1. an NbOI2-type monolayer of NbOClI (Cl and I on alternate bridges, with the metals paired across Cl), in a form with the metals paired across the other halogen, from a polar start, on its own relaxed lattice: r2SCAN+rVV10 (remark: not checked against measurements) total energy minus that of the polar form 52.89 meV per 8-atom cell
2. 2D HfOBr$_{2}$ (monolayer, NbOI$_{2}$ prototype), lowest form kept from a search in a 2×1 cell, on the polar form's lattice, space group Pmm2: r2SCAN+rVV10 (remark: not checked against measurements; it has no polar well; only roughly relaxed, and may have returned to the polar or another known form) total energy minus that of the polar form -7 meV per 8-atom cell, magnitude of the electrostatic potential step across it 0.00 V, vertical distance between the topmost and bottommost atoms 3.79 Å
3. an NbOI2-type monolayer of TaOBr2, in a form with no polar shift, on the polar form's lattice: r2SCAN+rVV10 (remark: not checked against measurements; it has no polar well) total energy minus that of the polar form 0.0 meV per 8-atom cell
4. 2D TaOI$_{2}$ (monolayer, NbOI$_{2}$ prototype), with no polar displacement, on the polar form's lattice: r²SCAN (remark: not checked against measurements; it has no polar well) total energy minus that of the polar form 0.0 meV per 8-atom cell
5. NbOI$_{2}$-type monolayer NbOI$_{2}$, form with the two metals in the cell shifted opposite ways, -1% biaxial strain, on the polar phase's lattice: r2SCAN+rVV10 (remark: not checked against measurements) total energy minus that of the polar form 0.6 meV per 8-atom cell